Relaxed structures from a DFT study of AlH(CH3) adsorbed on Al-terminated Al3Ti(110) precovered with 3.6 CH3CH(CH3)O per nm²

They can include metastable forms and reference structures, such as a clean host or a free molecule. Learned potentials proposed many of the starting structures, and made any amorphous part.

A slab (Al67C16H39O5Ti18), relaxed in rev-vdW-DF2 with the first 48 atoms held:
145
Lattice="10.842 0 0 -2.7105 12.9145 0 0 0 25" pbc="T T F"
Al 1.355 2.152 6
Al 4.066 2.152 6
Al 6.776 2.152 6
Al 9.487 2.152 6
Al -1.355 6.457 6
Al 1.355 6.457 6
Al 4.066 6.457 6
Al 6.776 6.457 6
Al -1.355 10.762 6
Al 1.355 10.762 6
Al 4.066 10.762 6
Al 6.776 10.762 6
Al 0 0 7.355
Ti 2.711 0 7.355
Al 5.421 0 7.355
Ti 8.132 0 7.355
Ti 0 4.305 7.355
Al 2.71 4.305 7.355
Ti 5.421 4.305 7.355
Al 8.132 4.305 7.355
Al 0 8.61 7.355
Ti 2.711 8.61 7.355
Al 5.421 8.61 7.355
Ti 8.131 8.61 7.355
Al 1.355 2.152 8.71
Al 4.066 2.152 8.71
Al 6.776 2.152 8.71
Al 9.487 2.152 8.71
Al -1.355 6.457 8.71
Al 1.355 6.457 8.71
Al 4.066 6.457 8.71
Al 6.776 6.457 8.71
Al -1.355 10.762 8.71
Al 1.355 10.762 8.71
Al 4.066 10.762 8.71
Al 6.776 10.762 8.71
Ti 0 0 10.066
Al 2.711 0 10.066
Ti 5.421 0 10.066
Al 8.132 0 10.066
Al 0 4.305 10.066
Ti 2.71 4.305 10.066
Al 5.421 4.305 10.066
Ti 8.132 4.305 10.066
Ti 0 8.61 10.066
Al 2.711 8.61 10.066
Ti 5.421 8.61 10.066
Al 8.131 8.61 10.066
Al 1.362 2.154 11.422
Al 4.058 2.156 11.421
Al 6.779 2.174 11.415
Al 9.485 2.171 11.426
Al 1.364 6.448 11.401
Al 4.06 6.447 11.41
Al -1.349 6.462 11.387
Al 6.768 6.462 11.405
Al -1.35 10.751 11.404
Al 1.371 10.769 11.378
Al 4.051 10.776 11.386
Al 6.77 10.762 11.43
Ti 8.131 0 12.731
Ti 2.709 8.6 12.694
Ti 0.002 12.885 12.711
Ti -0.002 4.326 12.755
Al 2.709 4.292 12.825
Ti 5.424 4.313 12.766
Ti 8.12 8.611 12.817
Al 5.417 0.024 12.908
Al 8.131 4.352 12.859
Al 0.023 8.646 12.967
Al 5.39 8.651 13.001
Al 8.127 12.868 13.07
Al -1.346 6.462 14.009
Al 6.753 6.472 14.036
Al 1.342 10.811 14.038
Al 4.083 10.823 14.041
Al 1.301 2.239 14.092
Al 4.126 2.24 14.101
Al 6.793 2.177 14.119
Al 9.5 2.187 14.126
Al 1.332 6.449 14.092
Al 4.075 6.426 14.11
Al -1.296 10.775 14.111
Al 6.716 10.788 14.186
O 2.706 10.602 15.334
O 2.72 2.019 15.379
O 2.686 6.336 15.444
O 8.149 2.404 15.473
Al 8.245 9.011 15.613
H -1.328 10.307 15.785
H 2.444 0.06 16.017
H 7.918 4.411 15.962
O 6.984 10.399 16.047
H 2.312 4.425 16.169
H 5.455 12.575 16.321
H 4.812 0.717 16.485
C 2.663 1.045 16.474
C 8.094 3.453 16.494
H -0.595 3.709 16.544
H 7.946 12.179 16.487
H 4.707 4.994 16.577
C 2.581 5.415 16.581
H 3.422 8.345 16.621
H 4.747 9.54 16.709
H 5.99 3.12 16.834
H 0.987 9.101 16.779
C 2.736 10.379 16.776
H 0.574 1.461 16.866
H 8.972 6.882 16.918
H 0.527 6.016 16.953
H 0.618 10.826 17.021
C 7.229 11.494 16.983
C 3.745 9.287 17.087
C 4.002 0.99 17.183
C 9.411 3.528 17.239
C 8.516 7.843 17.207
H 3.056 11.335 17.232
C 3.926 5.322 17.279
C 1.339 10.029 17.258
C 5.935 12.246 17.256
C 1.533 1.438 17.406
C 6.923 3.163 17.412
C 1.477 5.911 17.5
H 4.24 1.962 17.639
H 4.22 6.296 17.7
H 7.53 7.609 17.65
H 1.713 2.437 17.836
H 9.6 2.595 17.793
H 5.234 11.614 17.823
H 8.86 0.23 17.855
H 7.064 2.199 17.927
H 1.74 6.889 17.932
H 3.969 0.232 17.981
H 9.382 4.361 17.959
H -1.7 8.284 18
H 3.874 4.591 18.102
H -1.999 10.542 18.097
H 1.448 0.711 18.228
H 6.823 3.959 18.167
H 3.818 9.139 18.177
H 1.317 5.198 18.324
H 1.342 9.878 18.349
C 7.847 10.973 18.27
H 7.203 10.202 18.722
H 7.95 11.8 18.989

A slab (Al67C16H39O5Ti18), relaxed in rev-vdW-DF2 with the first 48 atoms held:
145
Lattice="10.842 0 0 -2.7105 12.9145 0 0 0 25" pbc="T T F"
Al 1.355 2.152 6
Al 4.066 2.152 6
Al 6.776 2.152 6
Al 9.487 2.152 6
Al -1.355 6.457 6
Al 1.355 6.457 6
Al 4.066 6.457 6
Al 6.776 6.457 6
Al -1.355 10.762 6
Al 1.355 10.762 6
Al 4.066 10.762 6
Al 6.776 10.762 6
Al 0 0 7.355
Ti 2.711 0 7.355
Al 5.421 0 7.355
Ti 8.132 0 7.355
Ti 0 4.305 7.355
Al 2.71 4.305 7.355
Ti 5.421 4.305 7.355
Al 8.132 4.305 7.355
Al 0 8.61 7.355
Ti 2.711 8.61 7.355
Al 5.421 8.61 7.355
Ti 8.131 8.61 7.355
Al 1.355 2.152 8.71
Al 4.066 2.152 8.71
Al 6.776 2.152 8.71
Al 9.487 2.152 8.71
Al -1.355 6.457 8.71
Al 1.355 6.457 8.71
Al 4.066 6.457 8.71
Al 6.776 6.457 8.71
Al -1.355 10.762 8.71
Al 1.355 10.762 8.71
Al 4.066 10.762 8.71
Al 6.776 10.762 8.71
Ti 0 0 10.066
Al 2.711 0 10.066
Ti 5.421 0 10.066
Al 8.132 0 10.066
Al 0 4.305 10.066
Ti 2.71 4.305 10.066
Al 5.421 4.305 10.066
Ti 8.132 4.305 10.066
Ti 0 8.61 10.066
Al 2.711 8.61 10.066
Ti 5.421 8.61 10.066
Al 8.131 8.61 10.066
Al 1.363 2.153 11.421
Al 4.06 2.156 11.423
Al 6.778 2.175 11.417
Al 9.486 2.171 11.425
Al 1.363 6.446 11.396
Al 4.061 6.446 11.409
Al -1.349 6.462 11.385
Al 6.769 6.462 11.403
Al -1.352 10.752 11.406
Al 1.371 10.768 11.377
Al 4.05 10.775 11.396
Al 6.771 10.764 11.433
Ti 2.709 8.592 12.675
Ti 0.004 12.886 12.713
Ti 5.417 12.91 12.74
Ti -0.001 4.326 12.751
Al 2.711 4.29 12.821
Ti 5.424 4.316 12.762
Ti 8.121 8.614 12.822
Al 5.421 0.018 12.922
Al 8.13 4.356 12.853
Al 0.03 8.655 12.974
Al 5.383 8.658 13.005
Al 8.126 12.865 13.068
Al -1.345 6.466 14.007
Al 6.751 6.476 14.034
Al 1.355 10.83 14.04
Al 1.3 2.239 14.088
Al 4.131 2.241 14.101
Al 6.792 2.184 14.121
Al 9.501 2.195 14.12
Al 1.33 6.447 14.08
Al 4.073 6.424 14.11
Al -1.285 10.776 14.121
Al 4.062 10.809 14.078
Al 6.71 10.792 14.197
O 2.718 2.017 15.366
O 2.678 6.333 15.434
O 2.681 10.64 15.402
O 8.156 2.43 15.464
Al 8.247 9.014 15.622
H -1.301 10.3 15.799
H 7.893 4.434 15.946
H 1.999 8.773 16.012
H 2.485 0.068 16.056
O 6.999 10.416 16.052
H 2.202 4.451 16.168
H 4.474 8.753 16.221
H 5.654 12.729 16.208
C 2.667 1.072 16.489
C 8.101 3.484 16.481
H -0.592 3.787 16.488
H 4.627 4.839 16.524
C 2.505 9.644 16.469
H 8.088 12.107 16.533
H 4.82 0.767 16.561
C 2.543 5.423 16.574
H 0.562 1.455 16.827
H 6.015 3.102 16.863
H 8.813 6.83 16.918
H 0.538 6.153 16.986
C 3.853 9.21 17.008
C 7.281 11.501 16.99
H 0.656 10.587 17.108
C 3.993 1.079 17.221
C 9.431 3.597 17.199
C 3.894 5.24 17.24
C 8.531 7.853 17.219
C 6.055 12.383 17.173
C 1.509 1.461 17.388
C 6.956 3.176 17.424
H 4.401 10.064 17.428
C 1.489 5.985 17.514
C 1.611 10.247 17.539
H 4.208 2.083 17.616
H 4.276 6.198 17.627
H 5.259 11.853 17.717
H 9.042 0.358 17.759
H 1.661 2.471 17.803
H 9.65 2.677 17.763
H 7.591 7.774 17.794
H 3.71 8.467 17.808
H 7.13 2.222 17.947
H 9.395 4.438 17.909
H 1.822 6.942 17.945
H -1.531 8.224 17.904
H 2.112 11.101 18.02
H 3.953 0.376 18.066
H 3.809 4.535 18.082
H 1.42 0.747 18.221
H 6.849 3.978 18.171
H -2.115 10.414 18.207
H 1.3 5.281 18.34
H 1.385 9.494 18.311
C 7.771 10.943 18.317
H 7.029 10.247 18.739
H 7.914 11.768 19.031

A slab (Al67C16H39O5Ti18), relaxed in rev-vdW-DF2 with the first 48 atoms held:
145
Lattice="10.842 0 0 -2.7105 12.9145 0 0 0 25" pbc="T T F"
Al 1.355 2.152 6
Al 4.066 2.152 6
Al 6.776 2.152 6
Al 9.487 2.152 6
Al -1.355 6.457 6
Al 1.355 6.457 6
Al 4.066 6.457 6
Al 6.776 6.457 6
Al -1.355 10.762 6
Al 1.355 10.762 6
Al 4.066 10.762 6
Al 6.776 10.762 6
Al 0 0 7.355
Ti 2.711 0 7.355
Al 5.421 0 7.355
Ti 8.132 0 7.355
Ti 0 4.305 7.355
Al 2.71 4.305 7.355
Ti 5.421 4.305 7.355
Al 8.132 4.305 7.355
Al 0 8.61 7.355
Ti 2.711 8.61 7.355
Al 5.421 8.61 7.355
Ti 8.131 8.61 7.355
Al 1.355 2.152 8.71
Al 4.066 2.152 8.71
Al 6.776 2.152 8.71
Al 9.487 2.152 8.71
Al -1.355 6.457 8.71
Al 1.355 6.457 8.71
Al 4.066 6.457 8.71
Al 6.776 6.457 8.71
Al -1.355 10.762 8.71
Al 1.355 10.762 8.71
Al 4.066 10.762 8.71
Al 6.776 10.762 8.71
Ti 0 0 10.066
Al 2.711 0 10.066
Ti 5.421 0 10.066
Al 8.132 0 10.066
Al 0 4.305 10.066
Ti 2.71 4.305 10.066
Al 5.421 4.305 10.066
Ti 8.132 4.305 10.066
Ti 0 8.61 10.066
Al 2.711 8.61 10.066
Ti 5.421 8.61 10.066
Al 8.131 8.61 10.066
Al 1.362 2.153 11.42
Al 4.06 2.155 11.423
Al 6.778 2.175 11.416
Al 9.485 2.17 11.423
Al 1.363 6.446 11.397
Al 4.061 6.446 11.409
Al -1.349 6.462 11.384
Al 6.768 6.462 11.403
Al -1.352 10.752 11.406
Al 1.37 10.768 11.377
Al 4.049 10.775 11.397
Al 6.77 10.763 11.433
Ti 2.708 8.592 12.675
Ti 0.003 12.885 12.714
Ti 5.416 12.909 12.741
Ti -0.002 4.326 12.75
Al 2.71 4.288 12.822
Ti 5.423 4.316 12.762
Ti 8.121 8.613 12.819
Al 5.42 0.016 12.922
Al 8.129 4.357 12.852
Al 0.03 8.655 12.976
Al 5.383 8.658 13.004
Al 8.124 12.864 13.07
Al -1.345 6.464 14.004
Al 6.751 6.476 14.034
Al 1.353 10.83 14.04
Al 1.297 2.237 14.087
Al 4.128 2.239 14.102
Al 6.788 2.184 14.118
Al 9.499 2.2 14.116
Al 1.331 6.445 14.082
Al 4.073 6.425 14.109
Al -1.288 10.777 14.121
Al 4.06 10.807 14.08
Al 6.711 10.786 14.2
O 2.712 2.007 15.365
O 2.682 6.329 15.435
O 2.676 10.643 15.405
O 8.152 2.429 15.459
Al 8.255 8.999 15.615
H -1.308 10.303 15.8
H 2.493 0.052 16.043
H 7.878 4.427 15.961
H 2.008 8.765 16
O 6.994 10.386 16.051
H 5.803 12.8 16.134
H 2.228 4.438 16.162
H 4.485 8.786 16.244
C 2.658 1.055 16.482
C 8.093 3.473 16.486
H -0.601 3.785 16.49
H 4.648 4.853 16.524
C 2.496 9.641 16.467
H 4.813 0.772 16.577
C 2.557 5.413 16.572
H 8.14 12.003 16.641
H 0.544 1.407 16.798
H 6.009 3.074 16.871
H 8.859 6.814 16.888
H 0.542 6.116 16.983
C 3.841 9.222 17.025
C 7.263 11.443 17.022
H 0.625 10.554 17.086
C 6.083 12.397 17.119
C 3.976 1.074 17.229
C 9.424 3.587 17.202
C 3.908 5.244 17.239
C 8.586 7.835 17.202
C 1.485 1.425 17.37
C 6.952 3.146 17.429
C 1.495 5.959 17.512
H 4.366 10.078 17.468
C 1.58 10.229 17.527
H 4.176 2.079 17.63
H 4.278 6.206 17.63
H 5.202 11.904 17.555
H 9.063 0.332 17.765
H 1.617 2.435 17.789
H 9.648 2.664 17.759
H 7.668 7.753 17.811
H 3.696 8.465 17.811
H 7.133 2.187 17.939
H 9.387 4.423 17.918
H 1.815 6.92 17.945
H -1.452 8.204 17.86
H 2.062 11.091 18.013
H 3.934 0.368 18.072
H 3.83 4.536 18.079
H 1.396 0.707 18.2
H 6.844 3.938 18.187
H 1.314 5.251 18.336
H 1.358 9.472 18.296
H 8.535 10.253 18.334
C 7.61 10.843 18.375
H 6.795 10.191 18.727
H 7.75 11.648 19.112

A slab (Al67C16H39O5Ti18), relaxed in rev-vdW-DF2 with the first 48 atoms held:
145
Lattice="10.842 0 0 -2.7105 12.9145 0 0 0 25" pbc="T T F"
Al 1.355 2.152 6
Al 4.066 2.152 6
Al 6.776 2.152 6
Al 9.487 2.152 6
Al -1.355 6.457 6
Al 1.355 6.457 6
Al 4.066 6.457 6
Al 6.776 6.457 6
Al -1.355 10.762 6
Al 1.355 10.762 6
Al 4.066 10.762 6
Al 6.776 10.762 6
Al 0 0 7.355
Ti 2.711 0 7.355
Al 5.421 0 7.355
Ti 8.132 0 7.355
Ti 0 4.305 7.355
Al 2.71 4.305 7.355
Ti 5.421 4.305 7.355
Al 8.132 4.305 7.355
Al 0 8.61 7.355
Ti 2.711 8.61 7.355
Al 5.421 8.61 7.355
Ti 8.131 8.61 7.355
Al 1.355 2.152 8.71
Al 4.066 2.152 8.71
Al 6.776 2.152 8.71
Al 9.487 2.152 8.71
Al -1.355 6.457 8.71
Al 1.355 6.457 8.71
Al 4.066 6.457 8.71
Al 6.776 6.457 8.71
Al -1.355 10.762 8.71
Al 1.355 10.762 8.71
Al 4.066 10.762 8.71
Al 6.776 10.762 8.71
Ti 0 0 10.066
Al 2.711 0 10.066
Ti 5.421 0 10.066
Al 8.132 0 10.066
Al 0 4.305 10.066
Ti 2.71 4.305 10.066
Al 5.421 4.305 10.066
Ti 8.132 4.305 10.066
Ti 0 8.61 10.066
Al 2.711 8.61 10.066
Ti 5.421 8.61 10.066
Al 8.131 8.61 10.066
Al 1.357 2.148 11.364
Al 4.087 2.132 11.395
Al 6.766 2.132 11.39
Al 9.49 2.152 11.422
Al 1.352 6.447 11.411
Al 4.074 6.443 11.406
Al 6.794 6.456 11.404
Al 9.477 6.461 11.43
Al -1.357 10.782 11.418
Al 1.364 10.759 11.413
Al 4.052 10.764 11.399
Al 6.777 10.788 11.396
Ti 0.018 4.303 12.745
Ti 5.422 4.305 12.688
Ti 2.708 8.574 12.696
Ti 8.137 8.631 12.749
Ti 2.689 0.035 12.778
Al 2.735 4.334 12.84
Al 2.694 12.877 12.8
Al 8.131 4.327 12.886
Ti 8.137 0.035 13.016
Al 0.002 0.066 12.974
Al 0.023 8.629 13.033
Al 5.388 8.57 13.012
Al 1.401 2.224 13.96
Al 6.675 6.369 14.039
Al 6.819 10.634 14.005
Al 4.058 2.179 14.079
Al 6.735 2.224 14.067
Al -1.244 6.385 14.092
Al 1.373 6.444 14.125
Al 4.063 6.411 14.132
Al 4.08 10.726 14.065
Al -1.351 10.8 14.059
Al 1.299 10.856 14.087
Al 9.57 2.373 14.165
H 7.581 0.251 14.806
O 8.105 6.814 15.193
O 5.393 2.002 15.434
O 2.696 10.634 15.399
O 2.722 6.242 15.504
Al 6.504 12.911 15.514
O 9.533 1.783 16
H 2.243 8.68 15.957
H 5.656 0.046 16.101
H 2.378 4.286 16.113
H 3.269 0.53 16.381
H -1.883 9.07 16.398
H 4.654 9.075 16.413
C 5.376 1.026 16.528
H 1.287 1.463 16.501
H 4.769 4.754 16.515
C 2.553 9.618 16.452
H -0.277 3.445 16.596
C 2.659 5.256 16.577
C 7.937 7.174 16.602
H 6.944 7.659 16.664
H -0.83 7.72 16.908
H 0.531 10.285 16.889
C 10.287 2.473 17.048
H 0.607 5.777 17.036
C 9.008 8.162 17.018
C 3.98 0.945 17.111
H 7.383 1.58 17.091
H 7.195 5.186 17.058
C 3.889 9.405 17.136
H 6.341 10.842 17.103
C 4.022 5.124 17.234
C 6.739 11.863 17.189
C 0.713 1.721 17.405
H 3.641 1.948 17.412
H 8.939 5.422 17.359
C 7.949 5.899 17.427
C 1.472 10.069 17.419
H 7.814 11.761 17.415
C 6.398 1.457 17.556
C 1.575 5.685 17.553
H 4.357 6.098 17.627
H 4.23 10.335 17.618
H 3.793 8.627 17.91
H 3.975 0.299 18.002
H 0.492 0.793 17.952
H 1.351 2.351 18.044
H 6.108 2.419 18.01
H 8.511 3.263 18.035
H 1.825 6.659 18.004
H 1.787 10.975 17.957
H 3.972 4.411 18.073
H 8.869 8.447 18.073
H 6.257 12.346 18.057
H 1.273 9.276 18.157
C 9.428 2.715 18.279
H 6.486 0.704 18.357
H 1.466 4.945 18.362
H 7.74 6.116 18.486
H 9.156 1.765 18.762
H 10.003 3.312 19.005

A slab (Al66C15H35O5Ti18), relaxed in rev-vdW-DF2 with the first 48 atoms held:
139
Lattice="10.842 0 0 -2.7105 12.9145 0 0 0 25" pbc="T T F"
Al 1.355 2.152 6
Al 4.066 2.152 6
Al 6.776 2.152 6
Al 9.487 2.152 6
Al -1.355 6.457 6
Al 1.355 6.457 6
Al 4.066 6.457 6
Al 6.776 6.457 6
Al -1.355 10.762 6
Al 1.355 10.762 6
Al 4.066 10.762 6
Al 6.776 10.762 6
Al 0 0 7.355
Ti 2.711 0 7.355
Al 5.421 0 7.355
Ti 8.132 0 7.355
Ti 0 4.305 7.355
Al 2.71 4.305 7.355
Ti 5.421 4.305 7.355
Al 8.132 4.305 7.355
Al 0 8.61 7.355
Ti 2.711 8.61 7.355
Al 5.421 8.61 7.355
Ti 8.131 8.61 7.355
Al 1.355 2.152 8.71
Al 4.066 2.152 8.71
Al 6.776 2.152 8.71
Al 9.487 2.152 8.71
Al -1.355 6.457 8.71
Al 1.355 6.457 8.71
Al 4.066 6.457 8.71
Al 6.776 6.457 8.71
Al -1.355 10.762 8.71
Al 1.355 10.762 8.71
Al 4.066 10.762 8.71
Al 6.776 10.762 8.71
Ti 0 0 10.066
Al 2.711 0 10.066
Ti 5.421 0 10.066
Al 8.132 0 10.066
Al 0 4.305 10.066
Ti 2.71 4.305 10.066
Al 5.421 4.305 10.066
Ti 8.132 4.305 10.066
Ti 0 8.61 10.066
Al 2.711 8.61 10.066
Ti 5.421 8.61 10.066
Al 8.131 8.61 10.066
Al 1.359 2.153 11.42
Al 4.052 2.156 11.42
Al 6.775 2.174 11.419
Al 9.48 2.172 11.425
Al 1.37 6.447 11.406
Al -1.343 6.463 11.415
Al 4.06 6.453 11.412
Al 6.771 6.465 11.415
Al -1.339 10.755 11.387
Al 1.372 10.762 11.403
Al 4.048 10.771 11.391
Al 6.774 10.766 11.471
Ti 8.119 0.001 12.73
Ti 2.714 8.601 12.704
Ti -0.013 12.898 12.7
Ti -0.001 4.321 12.753
Al 2.71 4.3 12.822
Ti 5.425 4.321 12.765
Ti 8.146 8.6 12.782
Al 5.405 0.03 12.91
Al 8.134 4.349 12.853
Al 0.021 8.611 12.991
Al 5.42 8.67 13.032
Al 8.113 12.896 13.03
Al -1.362 10.755 14.007
Al 1.298 2.248 14.091
Al 4.119 2.249 14.102
Al 6.781 2.188 14.122
Al 9.494 2.177 14.123
Al 1.332 6.444 14.103
Al 4.083 6.432 14.114
Al 9.488 6.442 14.071
Al 6.78 6.462 14.074
Al 1.271 10.819 14.055
Al 4.095 10.842 14.051
Al 6.783 10.792 14.366
O 2.676 10.57 15.287
O 2.708 2.022 15.376
O 2.697 6.336 15.444
O 8.145 2.372 15.462
H 2.653 0.022 15.936
H 8.011 4.369 16.029
O 6.645 10.816 16.127
H 2.4 4.416 16.188
C 2.69 1.008 16.44
C 8.125 3.383 16.524
H 8.178 8.642 16.542
H 4.853 0.958 16.623
H -0.555 3.529 16.612
H 4.761 5.099 16.626
C 2.617 5.424 16.592
H 0.535 1.065 16.662
H 3.438 8.437 16.706
C 2.696 10.456 16.75
H 5.999 3.153 16.831
H 0.967 9.153 16.828
H 4.725 9.688 16.788
H -2.244 11.083 16.769
H 0.529 5.92 16.933
H 0.564 10.887 16.943
C 3.72 9.408 17.14
C 7.627 10.659 17.13
H 3.006 11.447 17.132
C 1.297 10.121 17.24
C 3.963 1.117 17.254
C 1.441 1.193 17.276
C 9.435 3.345 17.285
C 3.954 5.403 17.31
C 6.929 3.117 17.416
C 7.857 9.181 17.447
C 1.478 5.878 17.49
H 4.039 2.109 17.727
H 1.422 2.195 17.732
H 4.197 6.397 17.718
H 9.567 2.366 17.773
H 6.921 8.721 17.806
H 7.015 2.125 17.887
H 1.687 6.876 17.904
H 3.967 0.353 18.047
H 1.41 0.44 18.078
H 9.439 4.127 18.06
H 3.922 4.685 18.145
H 7.003 12.497 18.098
H 6.865 3.882 18.206
H 8.63 9.057 18.223
H 3.757 9.311 18.238
H 1.351 5.173 18.326
H 1.291 10.05 18.339
C 7.191 11.446 18.364
H 6.256 11.022 18.763
H 7.956 11.409 19.156
